Simulation summary

compound & case & theory & remark & reaction energy of the ligand's uptake [eV] \\
\hline
α-AlF3(01-12) at its fivefold site & reaction AlH* + F* + H2(g) → AlH2* + HF(g) at a top Al atom (originally bonded to 5 F), 1.92 nm² cell & RPBE//r2SCAN+rVV10 & not checked against measurements; a state may be metastable & 1.87 \\
amorphous HfO$_{2}$ surface with an F coverage of 6.7 nm⁻² & reaction Hf* + F* + HCOOH(g) → Hf(HCOO)* + HF(g) at a top Hf atom (originally bonded to 5 F and 1 O), 1.19 nm² surface cell & HSE06-D3(BJ)//r2SCAN+rVV10 & not checked against measurements; one patch of a glass that a learned potential made; the surface is metastable, as it has a lower form & -0.22 \\
fluorinated α-Al$_{2}$O$_{3}$(0001) with 15.3 F/nm² & reaction Al* + en(g) → Al(en)* (en = ethylenediamine) at a top Al atom (originally bonded to 3 O and 3 F), 1.37 nm² surface cell & r2SCAN+rVV10 & not checked against measurements & -0.61 \\